DFT results

Mn1 O6 Ra1 Te1 in P312 | AK13 | calculated band gap 2.27 eV
Mn4 Pd1 Sc5 in P4/mmm | BEEF-vdW | electronic density of states near the Fermi level (within about 0.2 eV) 1.543 states/eV per atom | spin polarization around the Fermi energy -55.56 % | maximum site-projected spin moment 3.370 μB
Mg4 Mn1 Se4 Te1 in I-4 | DFT-HSE06 | maximum site-projected spin moment 4.573 μB
Sr3ZnSb2O9 in P-3m1 | PET-OMat-S (machine-learned potential) | elastic tensor component C44 40.77 GPa | Poisson's ratio (Hill) 0.319 | longitudinal sound velocity vl (polycrystalline) 5.837 km s⁻¹ | speed of sound (shear waves, polycrystal) 3.011 km s⁻¹ | Debye temperature from elastic constants 423.2 K